compound	system	method	remark	result
Al at an Ti site in a-Ru50Ti50	arithmetic mean over sites	RPBE on r2SCAN geometries	not checked against measurements; a learned potential made the glass; only 1 site gave a value	E_sub with μ_Al and μ_Ti set to the bulk elements -0.27 eV
the reactant complex of the gas-phase oxidative addition CoCp(CO) + H2O → CoHCp(OH)(CO)	triplet	PW6B95-D3(BJ)//ωB97X-D3(BJ)	not checked against measurements	enthalpy relative to the separated reactants at 298 K -27.4 kJ mol⁻¹
amorphous 1:2:1 indium-gallium-zinc oxide	O atom (bonded to 3 Zn; 3.00 Å from the defect) at an O vacancy holding one H (charge +1; as H on metal; the missing O was bonded to 1 In, 2 Ga and 1 Zn; nearest metals Zn at 1.9 Å, In at 2.0 Å, Ga at 2.4 Å, Ga at 2.9 Å and Ga at 3.2 Å)	HSE06 on r2SCAN geometries	such values missed their lab check; a learned potential made the glass; includes a lasting rearrangement of the glass	¹⁷O quadrupolar coupling constant C_Q 3.43 MHz
dried amorphous SiO2, with strained, exposed Si and 1.4 free OH per nm²	reaction GeCl4 → GeCl3* + Cl*, 1.45 nm² cell	optB88-vdW//r2SCAN+rVV10	r2SCAN+rVV10 missed its lab check on barriers; one patch of a glass that a learned potential made; the slab has a lower form	activation barrier relative to the adsorbed state 0.61 eV; transition-state energy relative to the separated reactants -0.14 eV
[RuO2F(OH)2]⁻ anion in water	trigonal-bipyramidal geometry, singlet state	ωB97M-V/SMD//B3LYP-D4 with no outer waters	a closed shell was kept, though an open one is lower	Wiberg index W_Ru–F 0.30; Ru–O(oxo) WBI 1.46; lowest Ru–OH WBI 0.59; largest Ru–hydroxide Wiberg bond order 0.68
the reaction Al(CH3)3* → Al(CH3)2* + CH3* on Al/Sc-terminated Al3Sc(111) precovered with 10.3 Sc per nm²	1.16 nm² cell	harmonic transition-state theory on r2SCAN+rVV10//rev-vdW-DF2	the same calculation in rev-vdW-DF2 missed its lab check on clean surfaces' barriers; the surface itself rearranges; may include the slab's own magnetism; the program warned about an electronic state; the barrier may be too high, as the path starts above the reactants' lowest state; may be too fast, as any rise to the separated fragments isn't counted	log10 of the forward rate constant in s⁻¹ at 200 °C 7.6; log10 of the forward rate constant in s⁻¹ at 300 °C 8.6; log10 of the forward rate constant in s⁻¹ at 400 °C 9.3
NH2 on 2×1-reconstructed Si0.5Ge0.5(100) with both atoms of each dimer capped by one Cl	molecularly adsorbed at 0.82 per nm²	r2SCAN+rVV10	distant slab atoms move, so it may depend on the cell's size; one random arrangement of the alloy; at best metastable, as a reacted form is lower in r2SCAN+rVV10; a bond of the surface opens	adsorbate charge state from Bader charge analysis (net charge, electron gain negative) -0.66 e; vacuum level shift upon adsorption -0.38 eV; size of the Hirshfeld-partitioned spin moment on the adsorbed species 0.15 Bohr magnetons
gas-phase reaction Ir(thd)(C2H4)2 + H2 → IrH(C2H4)2 + Hthd	thd: 2,2,6,6-tetramethyl-3,5-heptanedionato	transition-state theory on r2SCAN-D4//PBE0-D3(BJ)	not checked against measurements; the saddle lies below the separated products; oxidative addition wasn't searched	common logarithm of the pseudo-unimolecular rate constant in s⁻¹ at 200 °C with the co-reactant at 100 Pa -7.9; common logarithm of the pseudo-unimolecular rate constant in s⁻¹ at 300 °C with the co-reactant at 100 Pa -5.7; common logarithm of the pseudo-unimolecular rate constant in s⁻¹ at 400 °C with the co-reactant at 100 Pa -4.2